Calculated properties

According to r2SCAN meta-GGA, PtSn$_2$ intermetallic [P2$_1$/c, #14] has a free-carrier plasma frequency of 4.89 eV, a Fermi-surface rms average of v$_F$ of 6.99 ×10⁵ m/s, a ρ·λ of 15.8 ×10⁻¹⁶ Ω m², a minimum plasma frequency of 3.99 eV, a largest principal value of ω$_p$ of 5.67 eV and a ρλ product along the best axis of 12.5 ×10⁻¹⁶ Ω m².

According to r2SCAN meta-GGA, TiNi6Al3 [P21/m] has a free-carrier plasma frequency of 2.61 eV, a Fermi-surface rms average of v$_F$ of 2.25 ×10⁵ m/s, a ρ·λ of 18.5 ×10⁻¹⁶ Ω m², a minimum plasma frequency of 1.99 eV, a largest principal value of ω$_p$ of 2.93 eV and a ρλ product along the best axis of 14.7 ×10⁻¹⁶ Ω m².

At the r2SCAN meta-GGA level, NbV$_5$C$_3$ (niobium vanadium carbide) [C2/m, #12] shows a free-carrier plasma frequency of 3.49 eV, a Fermi-surface rms average of v$_F$ of 2.88 ×10⁵ m/s, a ρ·λ of 12.3 ×10⁻¹⁶ Ω m², a minimum plasma frequency of 3.22 eV, a largest principal value of ω$_p$ of 3.79 eV and a ρλ product along the best axis of 10.8 ×10⁻¹⁶ Ω m².

At the r2SCAN meta-GGA level, Ti2S3 [Cc] shows a free-carrier plasma frequency of 2.24 eV, a Fermi-surface rms average of v$_F$ of 2.65 ×10⁵ m/s, a ρ·λ of 28.0 ×10⁻¹⁶ Ω m², a minimum plasma frequency of 0.79 eV, a largest principal value of ω$_p$ of 2.74 eV and a ρλ product along the best axis of 19.3 ×10⁻¹⁶ Ω m².